Calculated properties

| compound | space group | method | modulus of rigidity [GPa] | Young's modulus [GPa] |
|---|---|---|---|---|
| cubic ordered Cu<sub>3</sub>Sb<sub>0.5</sub>As<sub>0.5</sub> | No. 199 | r2SCAN | 29 | 80 |
| tetragonal Ba<sub>4</sub>Fe<sub>2</sub>Hf<sub>2</sub>O<sub>11</sub> | No. 123 | r2SCAN | 84 | 210 |
| trigonal Ga<sub>2</sub>GeTe<sub>2</sub> | No. 164 | r²SCAN+rVV10 | 20 | 48 |
| orthorhombic CsLa<sub>3</sub>SnTe<sub>3</sub> | No. 59 | r²SCAN+rVV10 | 20 | 51 |
| orthorhombic CaTh(PO<sub>4</sub>)<sub>2</sub> (calcium thorium phosphate) | No. 59 | r2SCAN | 46 | 121 |
| cubic Li<sub>3</sub>Sn | No. 225 | r2SCAN | 21 | 51 |
| monoclinic Pr<sub>2</sub>HoTaN<sub>4</sub> | No. 15 | PBEsol | 120 | 296 |
| orthorhombic LiAl<sub>2</sub>TaW<sub>2</sub>N<sub>6</sub> | No. 20 | r2SCAN | 233 | 555 |
| orthorhombic CaY<sub>3</sub>CuAu<sub>3</sub>Si<sub>4</sub> | No. 63 | r2SCAN | 44 | 115 |
| triclinic Cu<sub>11</sub>Au<sub>7</sub>Si<sub>2</sub> | No. 1 | r2SCAN | 28 | 79 |
| Cd3SiO5 | R3m | r2SCAN | 32 | 88 |
| triclinic Lu<sub>3</sub>CuO<sub>6</sub> | No. 2 | r²SCAN+U+rVV10 | 76 | 199 |
| Y<sub>2</sub>ZnSe<sub>4</sub> spinel | - | r2SCAN | 26 | 68 |
| TaO | C2/m | r2SCAN | 126 | 320 |
| trigonal MgZnGeSeBrCl<sub>3</sub> | No. 156 | r2SCAN | 9 | 24 |
| tetragonal Ti<sub>2</sub>GeO<sub>6</sub> | No. 87 | r2SCAN | 70 | 185 |
| PtIn | C2/m | r2SCAN | 46 | 123 |
| trigonal RbNi<sub>6</sub>In<sub>3</sub>Sb<sub>2</sub> | No. 164 | r²SCAN+rVV10 | 22 | 57 |
| monoclinic Rb<sub>3</sub>Sc<sub>8</sub>S<sub>12</sub> | No. 12 | r2SCAN | 43 | 106 |
| trigonal Cs<sub>2</sub>Ga<sub>2</sub>O(BO<sub>3</sub>)<sub>2</sub> | No. 150 | r2SCAN | 22 | 58 |
| monoclinic Zr<sub>7</sub>N<sub>10</sub> | No. 12 | r2SCAN | 79 | 197 |
| monoclinic LaC<sub>9</sub> | No. 12 | r²SCAN+rVV10 | 97 | 225 |
| monoclinic ordered Cu<sub>2</sub>Cd<sub>0.5</sub>Zn<sub>0.5</sub>GeO<sub>4</sub> | No. 13 | r2SCAN | 50 | 135 |
| Cu4NiAl3S8 | P-4 | r2SCAN | 38 | 99 |